Within r2SCAN, GdGaGe2O7 (P21/c) is found to have a mean Bader atomic volume of gadolinium of 14.1 Å^3, a mean Bader atomic volume of gallium of 7.9 Å^3, a mean Bader atomic volume of germanium of 7.8 Å^3 and a mean Bader atomic volume of oxygen of 13.7 Å^3.
Ag8Ba2S7 (#31) was studied in r2SCAN, where its mean Bader atomic volume of silver equals 19.6 Å^3, its mean Bader atomic volume of barium equals 25.9 Å^3 and its mean Bader atomic volume of sulfur equals 24.6 Å^3.
Within r2SCAN+rVV10, SnSe2 (#227) is found to have a mean Bader atomic volume of tin of 16.6 Å^3 and a mean Bader atomic volume of selenium of 31.5 Å^3.
Y3GeSe2 (#164) was studied in r2SCAN, where its mean Bader atomic volume of yttrium equals 16.2 Å^3, its mean Bader atomic volume of germanium equals 34.1 Å^3 and its mean Bader atomic volume of selenium equals 33.0 Å^3.
BiSc5Sb4 (#71) was studied in r2SCAN+rVV10, where its mean Bader atomic volume of scandium equals 12.3 Å^3, its mean Bader atomic volume of bismuth equals 39.3 Å^3 and its mean Bader atomic volume of antimony equals 38.5 Å^3.
Within r2SCAN, PtAgF5 (#15) is found to have a mean Bader atomic volume of silver of 18.7 Å^3, a mean Bader atomic volume of platinum of 13.0 Å^3 and a mean Bader atomic volume of fluorine of 14.7 Å^3.
SnK2I4 (#65) was studied in r2SCAN+rVV10, where its mean Bader atomic volume of potassium equals 22.6 Å^3, its mean Bader atomic volume of tin equals 25.9 Å^3 and its mean Bader atomic volume of iodine equals 56.1 Å^3.
RuPtAs6 (C2/m) was studied in r2SCAN, where its mean Bader atomic volume of ruthenium equals 16.8 Å^3, its mean Bader atomic volume of platinum equals 20.2 Å^3 and its mean Bader atomic volume of arsenic equals 19.6 Å^3.
Within r2SCAN+rVV10, ZrFr2S3 (#63) is found to have a mean Bader atomic volume of francium of 43.1 Å^3, a mean Bader atomic volume of zirconium of 13.8 Å^3 and a mean Bader atomic volume of sulfur of 35.5 Å^3.
Within r2SCAN+U, CoLiPO4 (#15) is found to have a mean Bader atomic volume of lithium of 3.1 Å^3, a mean Bader atomic volume of cobalt of 9.1 Å^3, a mean Bader atomic volume of phosphorus of 2.8 Å^3 and a mean Bader atomic volume of oxygen of 13.4 Å^3.
InSn2Br5 (I4/mcm) was studied in r2SCAN+rVV10, where its mean Bader atomic volume of indium equals 29.1 Å^3, its mean Bader atomic volume of tin equals 22.9 Å^3 and its mean Bader atomic volume of bromine equals 33.7 Å^3.
Y2Au (Pnma) was studied in r2SCAN, where its mean Bader atomic volume of yttrium equals 18.6 Å^3 and its mean Bader atomic volume of gold equals 42.1 Å^3.
RuV2Ti (#71) was studied in r2SCAN, where its mean Bader atomic volume of titanium equals 9.8 Å^3, its mean Bader atomic volume of vanadium equals 12.6 Å^3 and its mean Bader atomic volume of ruthenium equals 20.6 Å^3.
Na2PbB2O6 (#148) was studied in r2SCAN, where its mean Bader atomic volume of sodium equals 8.1 Å^3, its mean Bader atomic volume of lead equals 13.6 Å^3, its mean Bader atomic volume of boron equals 1.6 Å^3 and its mean Bader atomic volume of oxygen equals 15.3 Å^3.
Within r2SCAN, ScMnFe4 (F-43m) is found to have a mean Bader atomic volume of scandium of 10.6 Å^3, a mean Bader atomic volume of manganese of 14.6 Å^3 and a mean Bader atomic volume of iron of 14.7 Å^3.
Within r2SCAN+U, CoGaCrO4 (P4122) is found to have a mean Bader atomic volume of cobalt of 11.2 Å^3, a mean Bader atomic volume of gallium of 6.9 Å^3, a mean Bader atomic volume of chromium of 7.7 Å^3 and a mean Bader atomic volume of oxygen of 11.8 Å^3.
Cs2U3S8 (C2/m) was studied in r2SCAN+rVV10, where its mean Bader atomic volume of cesium equals 39.2 Å^3, its mean Bader atomic volume of uranium equals 19.1 Å^3 and its mean Bader atomic volume of sulfur equals 34.3 Å^3.
Within r2SCAN+rVV10, C20H10ClN5OS (#2) is found to have a mean Bader atomic volume of carbon of 9.8 Å^3, a mean Bader atomic volume of hydrogen of 5.4 Å^3, a mean Bader atomic volume of oxygen of 17.2 Å^3, a mean Bader atomic volume of nitrogen of 17.5 Å^3, a mean Bader atomic volume of sulfur of 22.9 Å^3 and a mean Bader atomic volume of chlorine of 30.2 Å^3.
Within r2SCAN, double perovskite BiYSr2O6 is found to have a mean Bader atomic volume of strontium of 16.9 Å^3, a mean Bader atomic volume of yttrium of 12.1 Å^3, a mean Bader atomic volume of bismuth of 12.3 Å^3 and a mean Bader atomic volume of oxygen of 15.1 Å^3.
OsPbTl2O6 (#148) was studied in r2SCAN, where its mean Bader atomic volume of thallium equals 23.5 Å^3, its mean Bader atomic volume of lead equals 20.2 Å^3, its mean Bader atomic volume of osmium equals 9.0 Å^3 and its mean Bader atomic volume of oxygen equals 13.0 Å^3.
Within r2SCAN, NdSbO4 (P21/c) is found to have a mean Bader atomic volume of neodymium of 16.3 Å^3, a mean Bader atomic volume of antimony of 9.1 Å^3 and a mean Bader atomic volume of oxygen of 13.6 Å^3.
Within r2SCAN+rVV10, AuTlFr2Cl6 (#225) is found to have a mean Bader atomic volume of francium of 40.8 Å^3, a mean Bader atomic volume of thallium of 20.1 Å^3, a mean Bader atomic volume of gold of 19.0 Å^3 and a mean Bader atomic volume of chlorine of 29.2 Å^3.
RhBa6As2Br3 (#12) was studied in r2SCAN+rVV10, where its mean Bader atomic volume of barium equals 29.9 Å^3, its mean Bader atomic volume of rhodium equals 39.0 Å^3, its mean Bader atomic volume of arsenic equals 45.5 Å^3 and its mean Bader atomic volume of bromine equals 43.6 Å^3.
Within r2SCAN, Pd2MnTe3 (#12) is found to have a mean Bader atomic volume of manganese of 13.0 Å^3, a mean Bader atomic volume of palladium of 20.4 Å^3 and a mean Bader atomic volume of tellurium of 30.7 Å^3.
RhCeGe (#62) was studied in r2SCAN, where its mean Bader atomic volume of cerium equals 19.8 Å^3, its mean Bader atomic volume of rhodium equals 20.9 Å^3 and its mean Bader atomic volume of germanium equals 18.7 Å^3.
Within r2SCAN, FeCo5Ir6 (P2/m) is found to have a mean Bader atomic volume of iron of 9.1 Å^3, a mean Bader atomic volume of cobalt of 9.5 Å^3 and a mean Bader atomic volume of iridium of 16.1 Å^3.
OsMg2RaH8 (#131) was studied in r2SCAN, where its mean Bader atomic volume of radium equals 28.6 Å^3, its mean Bader atomic volume of magnesium equals 6.0 Å^3, its mean Bader atomic volume of osmium equals 20.5 Å^3 and its mean Bader atomic volume of hydrogen equals 9.6 Å^3.
Ac2GeMoO8 (#82) was studied in r2SCAN, where its mean Bader atomic volume of actinium equals 20.7 Å^3, its mean Bader atomic volume of germanium equals 7.8 Å^3, its mean Bader atomic volume of molybdenum equals 9.9 Å^3 and its mean Bader atomic volume of oxygen equals 14.7 Å^3.
Within r2SCAN, Cr3Si-type HgTi3 is found to have a mean Bader atomic volume of titanium of 13.7 Å^3 and a mean Bader atomic volume of mercury of 28.1 Å^3.
Within r2SCAN, Ir2RhMg3YGd2 (#38) is found to have a mean Bader atomic volume of gadolinium of 18.4 Å^3, a mean Bader atomic volume of yttrium of 16.0 Å^3, a mean Bader atomic volume of magnesium of 6.9 Å^3, a mean Bader atomic volume of rhodium of 39.9 Å^3 and a mean Bader atomic volume of iridium of 36.2 Å^3.
Within r2SCAN, Ti8GeSb2 (#12) is found to have a mean Bader atomic volume of titanium of 14.2 Å^3, a mean Bader atomic volume of germanium of 22.9 Å^3 and a mean Bader atomic volume of antimony of 27.7 Å^3.
Within r2SCAN, Fe5VTi2B2 (#127) is found to have a mean Bader atomic volume of titanium of 8.9 Å^3, a mean Bader atomic volume of vanadium of 9.5 Å^3, a mean Bader atomic volume of iron of 12.0 Å^3 and a mean Bader atomic volume of boron of 8.1 Å^3.